Simulation summary

Within transition-state theory on RPBE with r2SCAN+rVV10's prefactor, a Rh monomer at a close-packed step on Cu(100) (remark: the same calculation in r2SCAN+rVV10 missed its lab check on barriers; the adatom is metastable, as it's lower once it enters or rearranges the surface; the prefactor is assumed, and may be tenfold off) is found to have a single-path rate of adatom descent at the step via atomic exchange at 25 °C of 46000 s⁻¹, a single-path rate of adatom descent at the step via atomic exchange at 100 °C of 1.8e+06 s⁻¹, a single-path rate of adatom descent at the step via atomic exchange at 250 °C of 1.2e+08 s⁻¹ and a single-path rate of adatom descent at the step via atomic exchange at 400 °C of 1.2e+09 s⁻¹.
a Mo monomer at a close-packed step on Rh(100) was studied in transition-state theory on RPBE with PBEsol's prefactor (remark: the same calculation in r2SCAN+rVV10 missed its lab check on barriers; the prefactor is assumed, and may be tenfold off), where its single-path rate of adatom descent at the step via atomic exchange at 25 °C equals 70000 s⁻¹, its single-path rate of adatom descent at the step via atomic exchange at 100 °C equals 2.4e+06 s⁻¹, its single-path rate of adatom descent at the step via atomic exchange at 250 °C equals 1.3e+08 s⁻¹ and its single-path rate of adatom descent at the step via atomic exchange at 400 °C equals 1.2e+09 s⁻¹.